Simulation summary

Compound; Space group; Case; Method; Displacement of Na from the lattice site [Å]
4H-SiC; P63mc; Na on Si's site, 4H polytype, quasi-cubic (k) Si site, charge -3; DFT-r2SCAN; 0.01